r²SCAN run on Al2MoO5 in C2/m finished: magnetization M = 0.00 μB per atom
r²SCAN run on L21 Fe2HfSi finished: formation energy = -0.33 eV atom⁻¹
HSE06 run on TlLaTe2 in No. 166 finished: calculated electronic band gap = 1.33 eV
r²SCAN run on Ga5Ge3 in C2 finished: mean atomic volume = 21.1 Å^3/atom
r²SCAN run on MgV2O5 in No. 63, (023) surface plane finished: surface energy γ = 0.92 J m⁻²
r2SCAN+rVV10 run on Fe2SiO3Se in No. 57 finished: magnetization M = 0.00 μB per atom
r²SCAN run on CaY3H8 in Pm-3m finished: shear modulus = 52 GPa, modulus of elasticity = 126 GPa
r²SCAN run on CuAg in Pm-3m finished: mean atomic volume = 14.4 Å^3/atom
r2SCAN+rVV10 run on MgCoTe3 in P21 finished: calculated electronic band gap = 0.00 eV
r2SCAN+rVV10 run on Y2Rh3AuHg2 in No. 115 finished: mass per unit volume = 12.27 g cm⁻³, energy above the lowest-energy combination of other phases = 46 meV atom⁻¹, cohesive energy = 4.49 eV atom⁻¹, electronic DOS g(EF) = 0.33 per eV per atom
r²SCAN run on Na2W4O13 in P-1 finished: mean atomic volume = 12.9 Å^3/atom
r2SCAN+rVV10 run on Ag5TiS4 in No. 2 finished: calculated electronic band gap = 0.12 eV